| formula | space group | case | theory | remark | formation energy [eV per atom] |
|---|---|---|---|---|---|
| Hf2FeCu | P4/mmm | - | RPA@r²SCAN | - | -0.18 |
| tarbuttite (HZn2PO5) | - | - | PBEsol+D3 | doubtful: it includes the strain energy of another functional's geometry | -1.80 |
| WMoSSe2Te | P3m1 | - | SCAN+rVV10 | - | -0.52 |
| Ge4SiC | P3m1 | - | GAM | - | 0.56 |
| Ca6CTeCl6 | P4/mmm | - | LDA | - | -1.99 |
| MgZn2Cl6 | C2/m | - | HSE06 | doubtful: it includes the strain energy of another functional's geometry | -1.50 |
| Cu4InSn2Sb | I4/mmm | - | vdW-DF2 | - | 0.16 |
| Sc4SiGe3 | P-1 | ordered P-1 structure with 50% unlike-atom pairs | GGA-PBEsol | - | -0.90 |